trigonal Ag-Ir-Ni compound AgIr3Ni2 (P3m1, trigonal) | PET-OMat-S (machine-learned potential) | incompressibility 225 GPa
NaCl-type cadmium selenide | MACE-MPA-0 (machine-learned potential) | incompressibility 57 GPa; vs measured: bulk modulus = 74 GPa (6-coordinate, high-pressure phase)
silicon | CHGNet 0.3.0 (machine-learned potential) | incompressibility 70 GPa; vs measured: bulk modulus = 97.6 GPa
rutile hafnium oxide | DFT (PBE) | incompressibility 213 GPa; vs measured: HfO2 (PbCl2 type, Pnma): bulk modulus = 340 GPa
rhombohedral Sc4GaN5 (scandium gallium nitride) (R-3m, rhombohedral) | MACE-MPA-0+D3(BJ) (machine-learned potential) | incompressibility 218 GPa
B1 zinc sulfide | CHGNet 0.3.0 (machine-learned potential) | incompressibility 88 GPa; vs measured: bulk modulus = 103.6 GPa (6-coordinate, high-pressure phase)
simple cubic tin | vdW-DF-cx | incompressibility 54 GPa; vs measured: Sn (I41/amd): bulk modulus = 58.2 GPa (cast)
rhombohedral YSc3AlN5 (yttrium scandium aluminum nitride) (R3m, rhombohedral) | PET-OMat-S (machine-learned potential) | incompressibility 191 GPa